Relaxed structures from a DFT study of interstitial O near the interface of amorphous La2O3 on amorphous SiO2

They can include metastable forms and reference structures, such as a clean host or a free molecule. Learned potentials proposed many of the starting structures, and made any amorphous part.

A periodic cell (La36O125Si35, charge -2), relaxed in r2SCAN:
196
Lattice="11 0 0 0 11 0 0 0 26.0342" pbc="T T T"
Si 1.29 3.918 0.072
La 4.856 10.429 0.134
O 5.667 8.075 0.237
O 0.917 8.204 0.343
La 1.275 0.895 0.473
O 7.351 10.841 0.555
O 9.917 0.431 0.819
La 8.639 3.002 0.811
O 0.036 3.286 0.87
O 2.653 3.405 0.86
La 10.25 6.479 0.946
O 2.957 10.495 1.096
La 2.758 6.923 1.383
O 6.055 3.243 1.575
O 8.713 4.991 2.175
O 5.343 10.522 2.45
O 9.505 8.334 2.545
La 7.237 8.984 2.484
O 0.798 6.041 2.606
O 1.212 0.993 2.837
O 8.574 2.037 2.856
La 6.43 5.288 2.895
O 4.08 5.685 2.889
La 10.046 0.073 3.31
O 2.66 8.253 3.283
La 2.711 3.746 3.419
La 6.313 1.475 3.522
La 3.002 10.6 3.512
O 6.409 7.474 4.01
O 3.977 2.03 4.073
La 9.685 3.943 4.215
La 0.244 7.63 4.227
O 7.891 10.292 4.34
O 6.989 3.956 4.589
O 0.532 9.946 4.854
O 1.02 3.602 4.987
La 4.022 7.287 4.954
O 10.073 1.673 5.073
O 9.847 5.862 5.527
O 3.697 4.934 5.574
O 6.228 1.356 5.843
O 3.429 9.987 5.836
O 1.82 7.25 5.924
La 1.084 1.373 6.011
La 7.499 8.51 6.093
La 5.415 3.58 6.318
La 8.432 1.085 6.55
La 1.621 5.072 6.836
O 5.427 8.03 6.877
La 1.631 9.283 7.207
O 10.621 0.188 7.605
O 8.73 3.162 7.605
O 7.457 10.291 7.636
La 4.983 10.646 7.568
La 8.858 5.659 7.745
O 1.405 2.771 7.791
O 8.996 7.968 7.808
O 6.403 5.003 8.009
O 5.149 2.113 8.319
O 2.842 10.935 8.514
O 10.993 5.298 8.578
O 3.089 5.091 8.829
O 2.447 7.896 8.793
La 4.737 6.836 8.962
La 9.416 9.869 9.148
La 10.559 2.973 9.326
La 7.029 3.084 9.344
La 3.124 2.586 9.413
O 5.061 9.213 9.719
O 8.878 1.392 10.029
O 8.691 4.577 10.173
La 1.411 6.226 10.266
O 0.206 8.848 10.524
La 2.807 9.786 10.651
O 1.224 3.677 10.784
O 6.243 6.577 11.097
O 2.64 1.143 11.165
O 3.34 7.29 11.315
O 8.493 9.82 11.395
O 6.534 2.362 11.597
O 4.193 3.764 11.558
La 6.338 8.848 11.588
La 8.104 5.423 12.143
La 8.499 1.108 12.214
Si 5.419 3.166 12.441
O 4.926 10.569 12.39
O 10.779 6.332 12.599
La 10.362 8.812 12.627
La 2.012 2.637 12.655
La 4.314 6.072 12.84
O 10.97 1.468 12.954
O 1.647 9.681 13.052
O 8.836 3.366 13.236
O 6.084 4.431 13.195
O 2.022 5.066 13.331
O 8.269 7.639 13.381
O 4.675 2.098 13.467
Si 4.807 0.477 13.683
Si 0.617 5.677 13.819
O 5.745 7.747 13.894
O 9.536 10.694 14.071
Si 10.631 0.817 14.405
O 3.448 0.164 14.511
Si 2.123 10.221 14.472
O 6.19 0.315 14.586
O 10.722 4.571 14.64
Si 7.195 7.774 14.586
Si 9.473 3.512 14.693
O 0.955 6.872 14.941
O 0.962 0.186 15.137
O 10.02 2.087 15.286
O 2.503 8.947 15.43
O 3.554 6.419 15.452
O 7.413 9.128 15.472
O 8.304 4.078 15.704
O 7.472 6.58 15.673
Si 2.232 7.406 15.76
Si 6.758 10.527 15.883
O 5.665 4.792 16.186
Si 7.275 5.145 16.346
Si 4.261 5.458 16.603
O 7.851 0.417 16.693
O 5.493 10.29 16.881
O 3.139 4.337 16.959
O 2.096 7.337 17.385
O 0.989 2.921 17.735
O 4.504 6.427 17.882
Si 8.308 1.178 18.027
O 7.621 5.188 17.953
O 9.918 1.357 18.133
O 7.588 2.62 18.166
Si 2.394 3.582 18.177
Si 3.353 7.455 18.412
Si 5.202 9.92 18.414
O 3.933 8.941 18.503
O 3.412 2.425 18.655
Si 10.774 2.581 18.757
O 9.78 3.859 18.913
Si 8.156 3.969 18.872
O 6.531 9.204 19.051
O 4.835 0.266 19.244
O 7.865 0.398 19.365
O 1.962 4.6 19.373
Si 3.77 1.336 19.791
O 2.897 6.984 19.864
Si 7.595 9.965 20.016
O 0.39 2.208 20.22
O 9.035 9.249 20.247
O 2.433 0.557 20.267
O 7.63 4.075 20.396
Si 2.516 5.573 20.54
O 4.407 2.18 21.021
Si 1.11 1.034 21.091
O 3.842 4.835 21.081
O 0.299 8.229 21.217
O 0.044 10.832 21.171
Si 10.242 9.445 21.339
O 6.807 10.183 21.4
O 1.484 5.965 21.734
Si 4.395 3.554 21.878
Si 7.456 3.834 21.982
O 2.822 8.15 22.238
Si 1.313 7.512 22.267
O 5.88 3.896 22.357
O 1.639 1.569 22.521
O 8.003 2.377 22.472
O 8.167 5.018 22.792
O 9.524 9.453 22.772
Si 6.268 10.134 22.893
O 4.714 9.732 23.061
O 3.488 3.361 23.2
Si 3.839 8.415 23.451
O 6.341 0.597 23.568
O 7.136 9.065 23.734
Si 2.443 2.219 23.786
O 4.877 7.231 23.774
O 0.8 7.774 23.767
Si 7.534 1.679 23.88
Si 8.715 8.73 23.948
O 8.954 7.155 23.98
Si 8.29 5.69 24.265
O 8.766 0.856 24.554
O 1.335 3.012 24.676
O 0.919 10.346 24.724
O 3.353 1.358 24.798
O 3.016 8.7 24.827
O 6.963 2.748 24.907
O 6.828 5.964 24.939
Si 1.307 8.84 24.967
O 9.183 4.92 25.31
Si 5.481 6.824 25.261
O 9.137 9.318 25.386
La 4.82 3.469 25.786
O 1.276 5.489 25.9
O 4.48 5.755 25.927
Si 8.792 10.848 25.883

A periodic cell (La36O125Si35, charge +2), relaxed in r2SCAN:
196
Lattice="11 0 0 0 11 0 0 0 26.0342" pbc="T T T"
La 4.913 10.476 0.058
O 4.739 5.758 0.236
O 5.796 8.135 0.265
La 1.353 0.881 0.36
O 0.927 8.157 0.354
O 7.438 10.851 0.59
O 2.756 3.364 0.686
O 9.991 0.44 0.815
La 8.737 2.967 0.777
La 10.309 6.38 0.815
O 0.167 3.356 0.87
O 3.005 10.478 1.083
La 2.808 7.013 1.328
O 6 3.134 1.49
O 8.717 4.891 2.197
La 7.326 8.968 2.352
O 0.947 6.037 2.482
O 9.511 8.128 2.465
O 5.363 10.571 2.472
La 6.28 5.239 2.632
O 1.373 1.101 2.878
O 8.583 2.008 2.919
La 2.298 3.866 3.092
O 3.941 5.588 3.119
La 10.169 0.147 3.267
O 2.687 8.285 3.295
La 6.404 1.511 3.405
La 3.044 10.553 3.429
O 6.372 7.401 3.814
La 0.222 7.539 4.085
O 6.8 3.903 4.421
La 9.352 4.013 4.37
O 8.129 10.139 4.365
O 3.503 2.596 4.643
O 0.51 9.811 4.734
O 0.835 4.09 4.934
La 4.097 7.234 4.927
O 10.256 1.743 5.027
O 9.226 6.189 5.561
O 6.297 1.211 5.725
La 1.479 1.793 5.704
La 7.71 8.129 5.763
O 1.687 7.389 5.997
O 3.02 10.765 6.038
La 5.261 3.473 6.17
La 8.663 0.863 6.366
O 3.968 5.491 6.421
O 5.533 8.284 6.621
La 1.344 9.472 6.93
La 1.605 5.245 6.952
La 5.032 10.67 7.41
O 8.77 2.981 7.461
O 10.531 10.843 7.624
O 1.539 2.863 7.746
La 8.671 5.612 7.976
O 8.461 7.977 8.025
O 6.313 4.782 8.105
O 7.404 0.041 8.17
O 4.92 1.997 8.166
O 10.926 5.397 8.611
La 4.853 6.597 8.638
O 3.129 9.03 8.648
O 2.914 5.407 9.067
La 7.082 2.534 9.173
La 10.575 2.906 9.267
La 3.195 2.94 9.448
O 4.403 9.212 9.375
La 9.3 9.815 9.378
O 6.723 10.696 9.408
O 8.622 4.338 10.074
O 9.132 1.294 10.199
La 1.17 6.12 10.579
O 0.177 8.758 10.662
O 2.462 1.17 10.826
O 1.139 3.718 10.779
O 6.087 6.702 10.917
La 2.487 9.77 11.013
O 3.003 7.433 11.417
O 6.542 2.464 11.519
La 6.293 8.865 11.536
O 4.111 3.789 11.56
O 8.454 9.767 11.637
La 7.98 5.276 12.039
La 8.531 1.141 12.35
Si 5.382 3.182 12.387
O 4.747 10.496 12.352
La 1.984 2.59 12.614
O 10.634 6.248 12.657
La 4.191 6.13 12.8
La 10.195 8.735 12.878
O 0.022 1.517 13.124
O 5.993 4.472 13.145
O 1.911 5.043 13.237
O 1.456 9.774 13.193
O 4.646 2.047 13.336
O 8.847 3.406 13.253
O 8.121 7.459 13.32
Si 4.735 0.435 13.651
O 5.637 7.798 13.757
Si 0.543 5.639 13.864
O 9.551 10.721 14.141
O 3.347 0.227 14.473
O 6.114 0.26 14.529
Si 7.06 7.72 14.529
Si 10.619 0.851 14.561
Si 2.039 10.265 14.607
O 10.719 4.545 14.743
Si 9.422 3.546 14.752
O 0.93 6.902 14.882
O 0.913 0.208 15.338
O 7.393 9.116 15.302
O 9.894 2.103 15.357
O 3.501 6.395 15.406
O 2.497 8.946 15.44
O 8.214 4.142 15.665
O 7.231 6.592 15.684
Si 2.203 7.399 15.758
Si 6.707 10.467 15.839
O 5.561 4.709 16.168
Si 7.145 5.135 16.359
Si 4.171 5.409 16.585
O 7.774 0.362 16.666
O 5.456 10.144 16.817
O 3.014 4.324 16.906
O 2.047 7.312 17.368
O 0.925 2.881 17.716
O 7.522 5.143 17.95
O 4.433 6.378 17.855
Si 8.248 1.121 18.012
O 9.857 1.307 18.096
O 7.522 2.563 18.145
Si 2.331 3.54 18.149
Si 3.303 7.417 18.409
Si 5.178 9.854 18.381
O 3.896 8.896 18.5
O 3.392 2.402 18.579
Si 10.708 2.532 18.732
O 9.707 3.808 18.887
Si 8.085 3.916 18.851
O 6.505 9.148 19.034
O 4.827 0.239 19.15
O 7.84 0.328 19.354
O 1.941 4.535 19.379
Si 3.761 1.306 19.705
O 2.841 6.944 19.858
Si 7.576 9.893 20.005
O 2.424 0.53 20.188
O 0.336 2.151 20.189
O 9.014 9.176 20.267
O 7.566 4.024 20.385
Si 2.508 5.517 20.527
O 4.406 2.144 20.949
Si 1.094 0.974 21.012
O 3.868 4.811 21.047
O 0.048 10.76 21.125
O 0.338 8.171 21.221
Si 10.258 9.374 21.313
O 6.78 10.102 21.4
Si 4.4 3.507 21.811
O 1.51 5.897 21.761
Si 7.439 3.786 21.965
Si 1.348 7.449 22.266
O 2.88 8.052 22.301
O 5.866 3.812 22.398
O 1.639 1.485 22.458
O 8.015 2.337 22.462
O 8.14 4.987 22.783
O 9.587 9.379 22.781
Si 6.324 10.025 22.912
O 3.482 3.311 23.144
O 4.784 9.614 23.207
Si 3.871 8.303 23.53
O 6.427 0.483 23.622
Si 2.447 2.151 23.686
O 7.203 8.936 23.722
O 0.824 7.735 23.773
Si 7.596 1.616 23.86
O 4.853 7.086 23.941
Si 8.789 8.661 23.956
O 9.051 7.083 24.084
Si 8.339 5.623 24.25
O 8.853 0.841 24.554
O 1.324 2.934 24.598
O 3.358 1.3 24.728
O 0.947 10.301 24.755
O 7.034 2.673 24.919
O 3.031 8.631 24.898
O 6.911 5.918 25.007
Si 1.323 8.784 24.961
O 9.232 4.798 25.269
Si 5.601 6.813 25.38
O 9.178 9.294 25.398
La 4.898 3.478 25.565
O 1.418 5.479 25.789
Si 8.867 10.834 25.867
Si 1.379 3.903 25.962

A periodic cell (La36O125Si35, charge +1, net moment 1 μB), relaxed in r2SCAN:
196
Lattice="11 0 0 0 11 0 0 0 26.0342" pbc="T T T"
La 4.907 10.485 0.082
O 4.726 5.778 0.241
O 5.801 8.15 0.266
La 1.34 0.891 0.389
O 0.926 8.175 0.375
O 7.419 10.881 0.589
O 2.749 3.37 0.702
O 9.977 0.465 0.817
La 8.731 2.997 0.806
O 0.164 3.357 0.89
La 10.295 6.407 0.874
O 2.996 10.499 1.08
La 2.788 7.006 1.382
O 6.018 3.159 1.498
O 8.706 4.92 2.207
La 7.305 8.971 2.389
O 0.913 6.046 2.536
O 9.503 8.159 2.487
O 5.347 10.592 2.464
La 6.297 5.275 2.679
O 1.362 1.096 2.886
O 8.578 2.029 2.915
La 2.284 3.828 3.125
O 3.93 5.574 3.138
La 10.141 0.132 3.291
O 2.735 8.308 3.292
La 6.417 1.516 3.402
La 3.058 10.568 3.45
O 6.365 7.451 3.833
La 0.124 7.499 4.186
O 8.062 10.228 4.328
O 6.765 3.917 4.427
La 9.357 4.012 4.437
O 3.499 2.549 4.637
O 0.433 9.791 4.788
La 4.101 7.245 4.926
O 10.239 1.695 5.023
O 0.838 4.017 4.958
O 9.335 6.132 5.505
O 6.308 1.318 5.723
La 1.421 1.702 5.741
La 7.726 8.379 5.915
O 1.726 7.368 5.985
O 3.062 10.674 5.996
La 5.211 3.45 6.133
La 8.561 0.962 6.415
O 3.978 5.489 6.415
O 5.536 8.184 6.688
La 1.644 5.22 6.92
La 1.344 9.446 6.973
O 8.842 3.155 7.404
La 5.064 10.54 7.485
O 7.494 10.271 7.585
O 10.721 0.168 7.704
O 1.647 2.856 7.724
O 9.213 8.034 7.723
La 8.804 5.742 7.985
O 6.362 4.859 8.077
O 5.031 1.951 8.238
O 0.001 5.322 8.616
La 4.877 6.679 8.588
O 3.094 9.178 8.552
La 10.617 2.817 9.134
La 7.092 2.87 9.128
O 2.947 5.386 9.053
La 9.381 9.833 9.164
La 3.26 2.911 9.433
O 5.026 9.185 9.643
O 8.917 1.316 9.949
O 8.747 4.324 10.099
O 7.353 7.044 10.078
La 1.252 6.035 10.537
O 0.286 8.723 10.574
O 1.174 3.632 10.743
O 2.596 1.123 10.834
O 6.233 6.399 10.826
La 2.722 9.707 10.889
O 6.521 2.468 11.449
O 3.2 7.334 11.414
O 8.443 9.848 11.422
O 4.104 3.801 11.595
La 6.355 8.779 11.551
La 8.156 5.311 12.021
La 8.511 1.152 12.171
Si 5.416 3.203 12.37
O 4.906 10.519 12.363
La 2.008 2.508 12.566
O 10.664 6.251 12.643
La 10.264 8.776 12.667
La 4.147 6.042 12.94
O 10.976 1.475 12.973
O 6.05 4.499 13.095
O 1.541 9.725 13.079
O 8.832 3.365 13.228
O 1.887 4.985 13.286
O 8.171 7.571 13.278
O 4.715 2.069 13.354
Si 4.8 0.454 13.653
O 5.687 7.676 13.773
Si 0.522 5.625 13.877
O 9.515 10.693 14.014
O 3.373 0.214 14.406
Si 10.594 0.813 14.421
Si 7.125 7.701 14.52
Si 2.066 10.243 14.499
O 6.131 0.286 14.598
Si 9.4 3.494 14.726
O 10.635 4.57 14.744
O 0.927 6.875 14.906
O 0.91 0.188 15.18
O 9.94 2.058 15.282
O 3.488 6.41 15.445
O 2.486 8.949 15.398
O 7.351 9.082 15.355
O 7.399 6.527 15.616
O 8.182 4.014 15.679
Si 2.183 7.417 15.768
Si 6.71 10.458 15.877
O 5.574 4.778 16.155
Si 7.186 5.105 16.333
Si 4.185 5.442 16.619
O 7.799 0.329 16.704
O 5.452 10.163 16.859
O 3.049 4.341 16.951
O 2.045 7.364 17.381
O 0.941 2.896 17.724
O 7.543 5.129 17.93
O 4.438 6.422 17.88
Si 8.268 1.114 18.034
O 9.875 1.318 18.092
O 7.531 2.551 18.176
Si 2.344 3.549 18.177
Si 3.295 7.451 18.432
Si 5.185 9.872 18.42
O 3.397 2.404 18.605
O 3.894 8.925 18.551
Si 10.722 2.539 18.736
O 9.718 3.812 18.893
Si 8.095 3.915 18.859
O 6.516 9.16 19.057
O 4.846 0.256 19.196
O 7.877 0.33 19.385
O 1.938 4.539 19.405
Si 3.768 1.318 19.741
O 2.818 6.956 19.867
Si 7.589 9.898 20.033
O 2.433 0.535 20.216
O 0.347 2.154 20.192
O 9.022 9.171 20.292
O 7.579 4.051 20.39
Si 2.502 5.531 20.548
Si 1.099 0.985 21.035
O 4.405 2.168 20.975
O 3.871 4.835 21.055
O 0.053 10.77 21.138
O 0.339 8.18 21.245
Si 10.262 9.384 21.342
O 6.782 10.112 21.415
Si 4.399 3.535 21.834
O 1.504 5.905 21.78
Si 7.445 3.808 21.975
Si 1.347 7.457 22.294
O 2.879 8.056 22.312
O 5.871 3.844 22.396
O 1.636 1.514 22.472
O 8.011 2.354 22.461
O 8.15 5.003 22.794
O 9.586 9.404 22.803
Si 6.314 10.053 22.927
O 3.474 3.343 23.156
O 4.774 9.631 23.2
Si 3.871 8.318 23.542
O 6.407 0.519 23.613
Si 2.443 2.179 23.709
O 7.197 8.974 23.742
O 0.824 7.741 23.796
Si 7.588 1.638 23.866
O 4.858 7.105 23.943
Si 8.78 8.687 23.977
O 9.035 7.108 24.075
Si 8.339 5.644 24.265
O 8.838 0.842 24.545
O 1.317 2.962 24.61
O 3.356 1.324 24.735
O 0.947 10.31 24.759
O 7.035 2.704 24.916
O 3.032 8.644 24.907
O 6.904 5.93 25.009
Si 1.324 8.798 24.986
O 9.239 4.832 25.284
Si 5.596 6.827 25.39
O 9.169 9.313 25.418
La 4.9 3.494 25.612
O 1.405 5.492 25.823
Si 8.85 10.857 25.879
Si 1.37 3.917 25.988

A periodic cell (La36O125Si35, charge -1, net moment 1 μB), relaxed in r2SCAN:
196
Lattice="11 0 0 0 11 0 0 0 26.0342" pbc="T T T"
Si 1.386 3.903 0.051
La 4.951 10.43 0.095
O 5.732 8.079 0.246
O 0.972 8.207 0.342
La 1.38 0.877 0.463
O 7.444 10.828 0.571
O 10.007 0.438 0.793
La 8.738 2.991 0.779
O 2.75 3.357 0.817
O 0.135 3.297 0.879
La 10.35 6.446 0.908
O 3.052 10.446 1.081
La 2.845 7.02 1.378
O 6.136 3.271 1.532
O 8.821 4.968 2.181
O 5.423 10.548 2.448
O 9.566 8.257 2.545
La 7.305 8.986 2.513
O 0.942 6.083 2.58
O 8.634 2.034 2.848
La 6.51 5.323 2.807
O 1.334 0.947 2.881
O 4.147 5.712 2.897
La 10.122 0.05 3.272
La 2.762 3.813 3.33
O 2.766 8.268 3.373
La 6.376 1.538 3.451
La 3.149 10.605 3.495
O 6.438 7.477 4.036
O 4.073 2.154 4.069
La 9.669 3.904 4.231
La 0.251 7.561 4.213
O 7.991 10.246 4.367
O 7.014 4.064 4.556
O 0.453 9.844 4.839
O 1.044 3.647 4.884
O 10.199 1.639 5.016
La 4.057 7.132 4.963
O 3.624 4.903 5.585
O 10.029 5.796 5.612
O 6.398 1.445 5.761
La 1.304 1.507 5.818
O 3.105 10.648 5.946
O 1.86 7.333 6.08
La 7.44 8.482 6.14
La 5.387 3.483 6.242
La 8.546 0.938 6.446
La 1.471 5.11 6.786
O 5.29 8.128 6.861
La 1.414 9.443 7.037
O 10.629 0.029 7.636
O 8.782 3.011 7.577
O 7.432 10.27 7.635
O 1.51 2.768 7.747
La 8.772 5.509 7.806
La 4.922 10.553 7.798
O 8.787 7.829 7.928
O 6.305 4.869 8.058
O 4.987 2.027 8.265
O 10.94 5.241 8.601
O 2.764 10.21 8.671
O 2.924 5.365 8.83
La 4.868 6.712 9.048
La 9.386 9.771 9.197
La 7.051 2.704 9.292
La 10.595 2.849 9.261
La 3.176 2.924 9.433
O 5.041 9.025 9.727
O 9.053 1.28 10.073
O 8.64 4.429 10.086
La 1.179 6.102 10.45
O 6.696 0.393 10.512
O 0.276 8.621 10.525
O 1.172 3.719 10.786
La 2.741 9.811 10.871
O 2.631 1.262 10.997
O 6.136 6.597 11.099
O 3.146 7.287 11.096
La 6.38 8.993 11.541
O 8.647 9.719 11.452
O 6.663 2.893 11.628
O 4.137 3.904 11.578
La 7.96 5.277 12.055
La 8.428 1.11 12.226
O 4.739 10.495 12.436
Si 5.377 3.35 12.478
La 2.016 2.638 12.645
O 10.723 6.277 12.64
La 10.311 8.743 12.708
La 4.235 6.244 12.806
O 0.035 1.502 13.037
O 1.569 9.738 13.114
O 4.713 2.092 13.325
O 8.856 3.376 13.258
O 1.992 5.091 13.291
O 5.874 4.597 13.374
O 8.223 7.529 13.374
Si 4.737 0.49 13.676
O 5.697 7.849 13.838
Si 0.598 5.665 13.859
O 9.494 10.742 14.041
O 3.337 0.309 14.499
Si 10.596 0.838 14.452
Si 2.065 10.273 14.536
O 6.117 0.306 14.565
Si 7.139 7.769 14.551
Si 9.466 3.536 14.726
O 10.756 4.552 14.71
O 0.97 6.908 14.923
O 0.871 0.149 15.242
O 9.961 2.096 15.329
O 2.544 8.976 15.414
O 7.427 9.155 15.38
O 3.556 6.436 15.451
O 8.285 4.151 15.686
O 7.317 6.625 15.708
Si 2.246 7.435 15.763
Si 6.732 10.513 15.854
O 5.638 4.745 16.255
Si 7.231 5.17 16.365
Si 4.24 5.452 16.61
O 7.801 0.423 16.673
O 3.086 4.358 16.941
O 5.479 10.22 16.851
O 2.09 7.379 17.38
O 0.994 2.889 17.733
O 4.477 6.424 17.887
Si 8.293 1.177 18.007
O 7.63 5.203 17.96
O 9.905 1.341 18.113
O 7.588 2.627 18.148
Si 2.388 3.572 18.169
Si 3.341 7.46 18.423
Si 5.215 9.901 18.404
O 3.94 8.936 18.54
O 3.443 2.437 18.62
Si 10.77 2.556 18.746
O 9.789 3.844 18.895
Si 8.166 3.97 18.859
O 6.552 9.195 19.036
O 4.864 0.272 19.2
O 7.863 0.395 19.349
O 1.964 4.569 19.387
Si 3.802 1.343 19.753
O 2.864 6.971 19.862
Si 7.621 9.956 19.998
O 2.463 0.569 20.232
O 0.382 2.181 20.211
O 9.069 9.251 20.226
O 7.651 4.069 20.39
Si 2.524 5.551 20.541
O 4.446 2.181 20.987
Si 1.14 1.022 21.068
O 3.87 4.833 21.069
O 0.332 8.203 21.212
O 0.098 10.802 21.163
Si 10.279 9.426 21.318
O 6.843 10.154 21.394
O 1.512 5.94 21.756
Si 4.431 3.547 21.853
Si 7.488 3.821 21.971
O 2.867 8.121 22.245
Si 1.349 7.495 22.265
O 5.912 3.882 22.358
O 1.679 1.554 22.499
O 8.042 2.363 22.453
O 8.2 5 22.794
O 9.558 9.433 22.752
Si 6.317 10.113 22.89
O 4.764 9.71 23.079
O 3.532 3.343 23.183
Si 3.888 8.388 23.452
O 6.397 0.576 23.571
O 7.185 9.054 23.746
Si 2.491 2.195 23.76
O 4.932 7.209 23.789
O 0.835 7.777 23.766
Si 7.595 1.66 23.862
Si 8.768 8.717 23.941
O 8.996 7.139 23.989
Si 8.337 5.673 24.261
O 8.829 0.843 24.54
O 1.388 2.988 24.664
O 0.99 10.348 24.731
O 3.405 1.332 24.773
O 3.066 8.672 24.831
O 7.04 2.731 24.9
O 6.879 5.936 24.96
Si 1.36 8.835 24.957
O 9.244 4.905 25.3
Si 5.542 6.82 25.275
O 9.214 9.309 25.372
La 4.904 3.487 25.715
O 1.396 5.479 25.899
Si 8.873 10.839 25.869
O 4.547 5.765 25.973

A periodic cell (La36O125Si35, charge +1, net moment 1 μB), relaxed in r2SCAN:
196
Lattice="11 0 0 0 11 0 0 0 26.0342" pbc="T T T"
La 4.891 10.489 0.095
O 4.731 5.685 0.24
La 1.401 0.894 0.387
O 5.818 8.043 0.368
O 0.93 8.16 0.352
O 7.474 10.833 0.619
O 2.724 3.392 0.68
O 10.02 0.457 0.803
La 8.729 2.993 0.795
La 10.325 6.391 0.819
O 0.161 3.391 0.88
O 2.969 10.362 1.118
La 2.838 7.042 1.309
O 6.261 3.282 1.498
O 8.783 4.926 2.243
La 7.318 8.989 2.376
O 0.988 6.057 2.475
O 9.548 8.177 2.479
La 6.326 5.324 2.602
O 5.396 10.483 2.564
O 1.376 1.121 2.894
O 8.553 1.968 2.946
La 2.296 3.893 3.068
O 3.97 5.597 3.122
La 10.176 0.141 3.253
La 6.325 1.588 3.296
O 2.69 8.27 3.318
La 3.062 10.55 3.43
O 6.391 7.429 3.873
La 0.255 7.57 4.061
O 6.799 3.955 4.417
La 9.337 4.015 4.384
O 8.219 10.069 4.479
O 3.513 2.626 4.635
O 0.578 9.845 4.716
O 0.836 4.101 4.928
La 4.111 7.232 4.918
O 10.263 1.74 5.025
O 9.231 6.178 5.606
O 6.286 1.228 5.676
La 1.485 1.799 5.663
La 7.719 8.112 5.79
O 1.678 7.401 6.013
La 5.267 3.476 6.133
O 3.033 10.792 6.062
La 8.622 0.852 6.303
O 3.963 5.499 6.437
O 5.512 8.274 6.657
La 1.593 5.25 6.933
La 1.346 9.491 6.919
La 5.03 10.674 7.389
O 8.761 2.985 7.465
O 10.505 10.816 7.609
O 1.536 2.859 7.733
La 8.663 5.604 7.982
O 7.401 0.043 8.149
O 6.307 4.781 8.114
O 8.427 7.955 8.098
O 4.924 1.999 8.157
O 10.925 5.385 8.611
La 4.848 6.597 8.601
O 3.127 9.031 8.659
O 2.905 5.409 9.069
La 7.078 2.53 9.153
La 10.572 2.895 9.231
La 3.195 2.946 9.419
O 4.4 9.224 9.386
La 9.288 9.816 9.361
O 6.724 10.719 9.397
O 8.62 4.328 10.085
O 9.141 1.288 10.196
La 1.163 6.11 10.562
O 0.169 8.766 10.665
O 2.459 1.168 10.808
O 1.132 3.713 10.766
O 6.068 6.694 10.941
La 2.474 9.768 11.004
O 2.988 7.44 11.425
O 6.535 2.448 11.513
O 4.11 3.78 11.548
La 6.271 8.872 11.493
O 8.431 9.764 11.636
La 7.971 5.274 12.029
La 8.53 1.142 12.332
Si 5.377 3.172 12.377
O 4.738 10.491 12.356
La 1.98 2.588 12.587
O 10.639 6.248 12.651
La 4.198 6.13 12.773
La 10.184 8.734 12.863
O 0.021 1.517 13.123
O 5.989 4.459 13.14
O 1.912 5.035 13.236
O 1.444 9.775 13.193
O 4.636 2.042 13.332
O 8.838 3.404 13.252
O 8.134 7.445 13.335
Si 4.724 0.432 13.652
O 5.639 7.802 13.743
Si 0.544 5.635 13.856
O 9.542 10.723 14.136
O 3.335 0.226 14.475
O 6.095 0.26 14.54
Si 7.056 7.72 14.521
Si 10.611 0.851 14.556
Si 2.027 10.264 14.605
Si 9.417 3.548 14.747
O 10.713 4.547 14.738
O 0.93 6.896 14.881
O 0.901 0.204 15.34
O 7.384 9.116 15.301
O 9.889 2.105 15.355
O 3.503 6.396 15.4
O 2.489 8.946 15.439
O 8.213 4.147 15.665
O 7.212 6.596 15.687
Si 2.203 7.396 15.752
Si 6.695 10.462 15.842
O 5.556 4.7 16.162
Si 7.137 5.136 16.355
Si 4.17 5.408 16.577
O 7.761 0.36 16.667
O 5.451 10.135 16.827
O 3.013 4.325 16.905
O 2.049 7.306 17.363
O 0.923 2.884 17.697
O 4.436 6.376 17.848
O 7.507 5.141 17.947
Si 8.238 1.118 18.012
O 9.848 1.308 18.079
Si 2.328 3.538 18.145
O 7.512 2.56 18.15
Si 3.303 7.408 18.409
Si 5.173 9.85 18.392
O 3.893 8.888 18.508
O 3.383 2.392 18.568
Si 10.7 2.537 18.705
O 9.704 3.817 18.847
Si 8.08 3.917 18.848
O 6.5 9.148 19.048
O 4.813 0.234 19.157
O 7.84 0.322 19.354
O 1.938 4.527 19.379
Si 3.745 1.304 19.707
O 2.84 6.93 19.854
Si 7.577 9.89 20.017
O 2.401 0.533 20.181
O 0.318 2.16 20.163
O 9.017 9.168 20.262
O 7.593 4.027 20.386
Si 2.499 5.509 20.534
O 4.386 2.143 20.945
Si 1.069 0.988 21.001
O 3.853 4.803 21.062
O 0.023 10.775 21.11
O 0.359 8.192 21.218
Si 10.258 9.376 21.315
O 6.793 10.099 21.414
Si 4.394 3.498 21.826
O 1.489 5.9 21.753
Si 7.449 3.772 21.968
Si 1.354 7.453 22.272
O 2.902 8.014 22.312
O 1.597 1.526 22.434
O 8.028 2.318 22.445
O 5.873 3.795 22.369
O 8.145 4.969 22.792
O 9.582 9.38 22.775
Si 6.322 10.037 22.927
O 3.483 3.292 23.155
O 4.784 9.607 23.192
Si 3.885 8.294 23.548
O 6.412 0.506 23.614
Si 2.409 2.161 23.681
O 0.817 7.758 23.767
O 7.207 8.966 23.753
Si 7.613 1.609 23.857
O 4.873 7.098 23.989
O 9.047 7.084 24.047
Si 8.792 8.664 23.962
Si 8.347 5.621 24.255
O 8.853 0.797 24.535
O 1.296 2.962 24.587
O 3.28 1.26 24.7
O 0.939 10.316 24.768
O 7.09 2.69 24.903
O 3.021 8.634 24.891
O 6.94 5.92 25.026
Si 1.319 8.802 24.965
O 9.261 4.815 25.271
Si 5.605 6.757 25.427
O 9.206 9.282 25.403
La 4.905 3.295 25.667
O 1.398 5.507 25.772
Si 8.892 10.826 25.874
Si 1.357 3.93 25.951
